| Crystal | Space group | System | Functional | Result |
|---|---|---|---|---|
| Ti | P6/mmm | -1.5% biaxial strain in the (0001) plane, other dimensions held | PBEsol | ab-plane ρ × λ 11.71 10⁻¹⁶ Ω m²; product of resistivity and electron mean free path along the c direction 13.44 10⁻¹⁶ Ω m²; E_strained − E_unstrained 6.917 meV/atom; average in-plane stress (σ_xx + σ_yy)/2 (tensile > 0) -4.640 GPa |
| NiCuAl2 | P4/mmm | - | LDA | mean density of states in a window of roughly ±0.2 eV centred on E_F 0.214 states/eV per atom; average v_F 9.497 10⁵ m/s; Hill-averaged shear modulus G_H 79.54 GPa; polycrystalline Young's modulus (Hill) 207.0 GPa; c11 229.6 GPa; c12 146.8 GPa |